{"formula": "AlRu₂Ta", "sg": "P4/mmm", "xc": "GGA-PBE", "formation energy [eV per atom]": -0.66}
{"formula": "In4Ga2P3Sb3", "sg": "C2", "xc": "WC", "remark": "doubtful: it includes the strain energy of another functional's geometry", "formation energy [eV per atom]": -0.14}
{"formula": "Al₂Mo₃Ti₃C₄", "sg": "P3m1", "xc": "GGA-PBE", "formation energy [eV per atom]": -0.60}
{"formula": "ZnHg₃Cd₂Te₆", "sg": "Cm", "xc": "r²SCAN", "remark": "doubtful: it includes the strain energy of another functional's geometry", "formation energy [eV per atom]": -0.35}
{"formula": "zinc-blende GaSb", "sg": "F-43m", "xc": "DFT-LDA", "remark": "doubtful: it includes the strain energy of another functional's geometry", "formation energy [eV per atom]": -0.13, "experiment": "formation enthalpy = -41.8 kJ/mol (298 K)"}
{"formula": "Hf2TaC3", "sg": "Immm", "xc": "PET-OMat-S (machine-learned potential)", "formation energy [eV per atom]": -0.93}
{"formula": "Al₂GaInAs₂Sb₂", "sg": "Fmm2", "xc": "GGA-PBE", "formation energy [eV per atom]": -0.24}
{"formula": "HgCd₂SeTe₂", "sg": "P3m1", "xc": "GGA-PBEsol", "formation energy [eV per atom]": -0.34}